First-principles data

* layered hexagonal (held flat) Al0.67Sc0.33N with Zn on 4.17% of the cation sites and Hf on 4.17% of the cation sites, stress-free, one quasi-random Al28Sc16Hf2Zn2N48 cell: r²SCAN+rVV10 cell volume divided by the number of cation sites 22.33 Å3, c/a ratio 1.253
* scandium-doped HfO2, antipolar orthorhombic phase (Pbca), 12.5% of cation sites doped, 3.12% of oxygen sites vacant as compensation, in-plane lattice fixed to the polar phase's (111) plane at 0% biaxial strain, most stable orientation of this phase, one Hf28Sc4O62 special quasirandom structure: r²SCAN+rVV10 cell volume divided by the number of cation sites 33.04 Å3, average biaxial film stress σf (compressive negative) 0.7 GPa